Simulation summary

Task: estimate the HSE result for interstitial boron (B_i) diffusion in gallium arsenide (path: the lowest for long-range travel, charge -1).
Answer: migration energy 0.99 eV

Q: What does r²SCAN give for the Al adatom on Ca-terminated C15 Al2Ca(311) (ideal cut, lowest-energy termination) (remark: this method missed its lab check on pure metals' adatoms; a lower path may exist; this ideal face wouldn't be stable in equilibrium)?
A: The hopping barrier across [0-11] is 1.50 eV.

Task: estimate the RPBE result for interstitial W in Al5W [P6322] (remark: the same calculation in r2SCAN missed its lab check on diffusion in compounds; its lowest form is W on Al's site plus Al interstitial; a lower path may exist; may depend on the cell's size).
Answer: Em in the basal plane 1.09 eV, sum of defect formation energy and basal-plane migration barrier, stoichiometric crystal at 300 °C 6.79 eV, transition-state energy for basal-plane migration, referenced to the unreconstructed defect 0.33 eV, activation energy for migration along [001] 1.09 eV, Q∥c (formation plus migration), stoichiometric crystal at 300 °C 6.79 eV and migration energy along c, referenced to the lowest-energy metastable state on the migration path 0.77 eV

Q: What does GGA-PBEsol give for diffusion of the interstitial C along the Σ5 (310)[001] symmetric tilt grain boundary in L12 Al3Sc (remark: not checked against measurements)?
A: The migration energy along [001] is 1.21 eV, the migration energy along [1-30] is 1.92 eV, the minimum migration barrier over directions, relative to the bulk value is -0.69 eV and the migration barrier in the easiest direction minus the bulk's, plus the segregation energy is -1.51 eV.

Q: What does HSE give for diffusion of the O self-interstitial along the (110) twin boundary in monoclinic ZrO2 (charge -2) (remark: not checked against measurements; no finite-size charge correction; the two grains differ in potential)?
A: The migration energy along [001] is 0.44 eV, the migration activation energy in-plane, at right angles to [001] is 0.96 eV and the minimum migration barrier over directions, relative to the bulk value is 0.22 eV.

Task: estimate the r²SCAN result for vacancy-mediated migration of copper in dimolybdenum nitride [I4_1/amd] (on Mo's site, paired with a vacancy of Mo) (remark: not checked against measurements; the host's order may not be its lowest; the perfect host can distort, which makes this less sure; activation energies built on it missed their lab check).
Answer: barrier to long-range 3D migration 2.74 eV and highest saddle-point energy for solute jumps, relative to the most stable solute–vacancy pair 0.10 eV

Q: What does r²SCAN give for an extra Si atom adsorbed on the terminating Si layer of MnP-type PdSi(100) (ideal cut) (remark: this method missed its lab check on pure metals' adatoms; a lower path may exist; another, rearranged cut of this plane is lower; this ideal face wouldn't be stable in equilibrium)?
A: The migration energy along [010] is 0.37 eV, the hopping barrier across [010] is 0.67 eV and the migration barrier across [010] relative to the lowest metastable state on the path is 0.60 eV.

Q: What does PBEsol on r²SCAN geometries give for vacancy-mediated migration of magnesium in ruthenium aluminide [Pm-3m] (on Ru's site, paired with a vacancy of Ru) (remark: not checked against measurements; an upper bound; activation energies built on it missed their lab check)?
A: The barrier to long-range 3D migration is 2.40 eV and the highest saddle-point energy for solute jumps, relative to the most stable solute–vacancy pair is 1.61 eV.

Q: What does r²SCAN give for interstitial copper (Cu_i) diffusion in monoclinic hafnium oxide (path: the lowest for long-range travel within one plane, charge +1) (remark: not checked against measurements)?
A: The migration energy is 1.87 eV, the activation volume for migration (positive when the barrier increases with pressure) is 7.0 Å³, the dE_m/dε for in-plane biaxial strain, (001) plane (ε > 0 in tension) is -117 meV/% and the change in migration barrier per unit tensile strain, uniaxial stress along [100] is -37 meV/%.

Task: estimate the HSE result for interstitial cobalt (Co_i) diffusion in α-alumina (path: the lowest for long-range travel within one plane, charge +1) (remark: not checked against measurements).
Answer: migration energy 2.97 eV and activation volume for migration (positive when the barrier increases with pressure) 5.8 Å³

Task: estimate the HSE result for Mn migration by the interstitial mechanism in rutile SnO2 [P42/mnm] (path: the lowest for long-range travel along one line, charge +3) (remark: not checked against measurements).
Answer: migration energy 0.64 eV and activation volume for migration (positive when the barrier increases with pressure) 1.9 Å³

Q: What does HSE give for vacancy-assisted diffusion of substitutional chlorine on oxygen sites in alpha-quartz germanium dioxide (path: the lowest for long-range travel along one line, charge +1) (remark: not checked against measurements)?
A: The migration energy is 3.85 eV.

Q: What does RPBE give for the Ta vacancy on the Si/Ta-terminated (110) surface of CuAl2-type Ta2Si (ideal cut, lowest-energy termination) (remark: the same calculation in r2SCAN missed its lab check on pure metals' adatoms; this ideal face wouldn't be stable in equilibrium)?
A: The migration energy along [001] is 2.93 eV.

Task: estimate the r²SCAN result for vacancy-mediated migration of titanium in cobalt disilicide [Fm-3m] (on Co's site, paired with a vacancy of Co) (remark: not checked against measurements; an upper bound; activation energies built on it missed their lab check).
Answer: barrier to long-range 3D migration 2.57 eV and highest saddle-point energy for solute jumps, relative to the most stable solute–vacancy pair 1.74 eV

Q: What does r²SCAN give for Si_Nb–V_Nb defect complex in niobium disilicide [P6_222] (remark: this method missed its lab check on diffusion in compounds; a lower path may exist)?
A: The Em in the basal plane is 4.44 eV, the sum of defect formation energy and basal-plane migration barrier, stoichiometric crystal at 300 °C is 9.84 eV, the activation energy for basal migration, measured from the lowest-lying metastable configuration on the path is 4.31 eV, the activation energy for migration along [001] is 4.06 eV and the Q∥c (formation plus migration), stoichiometric crystal at 300 °C is 9.45 eV.

Q: What does RPBE give for the Al vacancy on Al-terminated D023 Al3Zr(112) (ideal cut, lowest-energy termination) (remark: the same calculation in r2SCAN missed its lab check on pure metals' adatoms; a lower path may exist)?
A: The hopping barrier across [-110] is 1.34 eV and the diffusion activation energy Q = E_f + Em across [-110], stoichiometric crystal at 300 °C is 2.51 eV.

Task: estimate the GGA-PBEsol result for the Ru adatom on Ru/Si-terminated Pnma Ru2Si(010) (ideal cut) (remark: the same calculation in r2SCAN missed its lab check on pure metals' adatoms; its lowest form is Ru on Si's site plus Si adatom; this ideal face wouldn't be stable in equilibrium).
Answer: migration energy along [100] 0.76 eV, Q∥ (E_f + Em) for diffusion parallel to [100], stoichiometric crystal at 300 °C 2.06 eV, TS energy along [100] relative to the unreconstructed defect 0.51 eV, hopping barrier across [100] 0.99 eV, diffusion activation energy Q = E_f + Em across [100], stoichiometric crystal at 300 °C 2.30 eV and TS energy across [100] relative to the unreconstructed defect 0.75 eV

Task: estimate the GGA-PBEsol result for a single Al adatom on the Al-terminated (101) surface of D0_22-Al3Ta (ideal cut, lowest-energy termination) (remark: the same calculation in r2SCAN missed its lab check on pure metals' adatoms; this ideal face wouldn't be stable in equilibrium).
Answer: migration energy along [010] 0.82 eV and hopping barrier across [010] 1.21 eV

Task: estimate the RPBE on r²SCAN geometries result for interstitial germanium (Ge_i) diffusion in tantalum carbide [Fm-3m] (remark: not checked against measurements).
Answer: barrier to long-range 3D migration 3.41 eV, highest saddle-point energy along the Ge diffusion path relative to bulk Ge 12.33 eV, energy cost of the true interstitial over the most stable form, where it replaces a host atom on its site 1.37 eV and direct interstitial hopping barrier (no intermediate substitutional configuration) 2.05 eV

Task: estimate the r²SCAN result for interstitial germanium (Ge_i) diffusion in beta-silicon nitride [P6_3/m] (path: the lowest for long-range travel along one line, charge 0) (remark: not checked against measurements).
Answer: migration energy 0.05 eV, activation volume for migration (positive when the barrier increases with pressure) -0.3 Å³, dE_m/dε for in-plane biaxial strain, (001) plane (ε > 0 in tension) -10 meV/% and change in migration barrier per unit tensile strain, uniaxial stress along [100] -3 meV/%

Q: What does r²SCAN give for gold–aluminum divacancy in AlAu [P2_1/m] (cell with β = 92°) (remark: this method missed its lab check on diffusion in compounds; a lower path may exist)?
A: The activation energy for migration across (100) is 0.97 eV, the activation energy of diffusion, formation plus migration, across (100), stoichiometric crystal at 300 °C is 2.32 eV, the migration barrier along b is 0.42 eV, the Qb (formation plus migration), stoichiometric composition at 300 °C is 1.78 eV, the activation energy for migration across (001) is 0.89 eV and the activation energy of diffusion, formation plus migration, across (001), stoichiometric crystal at 300 °C is 2.24 eV.

Q: What does GGA-PBEsol give for B migration by the interstitial mechanism in MgO [Fm-3m] (path: the lowest for long-range travel, charge -1) (remark: not checked against measurements)?
A: The migration energy is 2.84 eV and the activation volume for migration (positive when the barrier increases with pressure) is 2.5 Å³.

Q: What does HSE06 on r²SCAN geometries give for Cu migration by the vacancy mechanism in Nb4N3 [I4/mmm] (on Nb's site, paired with a vacancy of Nb) (remark: not checked against measurements; a hybrid on so coarse a k-mesh is unreliable in a metal; activation energies built on it missed their lab check)?
A: The activation energy for migration within the (001) plane is 3.96 eV.

Task: estimate the PBEsol on r²SCAN geometries result for vacancy-mediated migration of silver in tungsten disilicide [I4/mmm] (on W's site, paired with a vacancy of W) (remark: not checked against measurements; an upper bound; activation energies built on it missed their lab check).
Answer: activation energy for migration within the (001) plane 6.99 eV, upper bound on the migration barrier for three-dimensional diffusion 8.00 eV and highest saddle-point energy for solute jumps, relative to the most stable solute–vacancy pair 2.92 eV

Q: What does GGA-PBEsol give for H migration by the interstitial mechanism in zinc-blende GaP [F-43m] (path: the lowest for long-range travel, charge -1) (remark: not checked against measurements)?
A: The migration energy is 0.77 eV, the activation volume for migration (positive when the barrier increases with pressure) is 0.4 Å³, the dE_m/dε for in-plane biaxial strain, (001) plane (ε > 0 in tension) is -2 meV/%, the lowest (signed) strain coefficient of the migration energy among orientations, under uniaxial tension along [110] is -29 meV/% and the (∂Em/∂ε)_max over orientations, uniaxial stress along [110], tension positive is 27 meV/%.

Q: What does RPBE on r²SCAN geometries give for vacancy-mediated migration of silicon in zirconium [P6_3/mmc] (on Zr's site, paired with a vacancy of Zr) (remark: not checked against measurements)?
A: The activation energy for migration within the (001) plane is 1.15 eV, the upper bound on the migration barrier for three-dimensional diffusion is 1.21 eV, the highest saddle-point energy for solute jumps, relative to the most stable solute–vacancy pair is 1.15 eV and the solute–vacancy binding enthalpy at 0 K (positive when the pair is bound) is 0.14 eV.

Task: estimate the RPBE result for the Mo adatom on Si-terminated A15 Mo3Si(111) (ideal cut, lowest-energy termination) (remark: the same calculation in r2SCAN missed its lab check on pure metals' adatoms; its lowest form is Mo on Si's site plus Si adatom; a lower path may exist; this ideal face wouldn't be stable in equilibrium).
Answer: migration energy 1.64 eV, E_f + Em, stoichiometric, 300 °C 2.18 eV and migration barrier counted from the lowest metastable state on its path 1.53 eV

Q: What does GGA-PBEsol give for the La monovacancy on C15 Al2La(100) with La termination (ideal cut, lowest-energy termination) (remark: the same calculation in r2SCAN missed its lab check on pure metals' adatoms; this ideal face wouldn't be stable in equilibrium)?
A: The migration energy along the faster of two perpendicular surface directions is 1.91 eV and the migration energy along the slower of two perpendicular surface directions is 2.28 eV.

Task: estimate the RPBE result for diffusion of the Al self-interstitial along the metastable form of the Σ5 (310)[001] symmetric tilt grain boundary in θ-CuAl2 (remark: not checked against measurements; metastable, as the host can rebuild around the defect; the defect's lowest form includes an antisite, and might come apart; a path might leave an antisite behind; may depend on the cell's width).
Answer: migration energy along [1-30] 0.67 eV, minimum migration barrier over directions, relative to the bulk value -0.22 eV and migration barrier in the easiest direction minus the bulk's, plus the segregation energy -1.37 eV

Task: estimate the r²SCAN result for N migration by the interstitial mechanism in HfZrO4 [Pc] (an ordered alloy, path: the lowest for long-range travel along one line, charge -3) (remark: not checked against measurements).
Answer: migration energy 1.27 eV

Q: What does GGA-PBEsol give for calcium–silicon divacancy in calcium monosilicide [Cmcm] (remark: the same calculation in r2SCAN missed its lab check on diffusion in compounds)?
A: The activation energy for migration along [001] is 1.11 eV and the Q∥c (formation plus migration), stoichiometric crystal at 300 °C is 3.62 eV.

Task: estimate the RPBE on r²SCAN geometries result for Fe migration by the vacancy mechanism in NiAl [Pm-3m] (on Al's site, paired with a vacancy of Al) (remark: not checked against measurements; activation energies built on it missed their lab check).
Answer: barrier to long-range 3D migration 1.99 eV and highest saddle-point energy for solute jumps, relative to the most stable solute–vacancy pair 1.99 eV